Compound; Space group; Case; Functional; Remark; Result
HfNbSeTe3; Pm; -; rVV10; -; lowest ω_opt(Γ) (< 0 if imaginary) 72.99 cm-1
CaAlGe; P-6m2; -; PET-OMAD-S (machine-learned potential); without LO-TO splitting; highest-frequency Γ mode without LO–TO splitting 374 cm-1
Li2HCl; R-3m; +3% isotropic strain within the (0001) plane; HSE06@PBE; -; calculated smallest valence-to-conduction band gap at the same k-point 4.984 eV
CaRhN; P4_2/mmc; -; SevenNet-l3i5 (machine-learned potential); -; "c44 29.27 GPa; Voigt-Reuss-Hill Poisson ratio ν_VRH 0.332; isotropic aggregate V_P 5.100 km/s; aggregate shear-wave velocity V_S 2.560 km/s; Debye temperature (elastic) 338.5 K"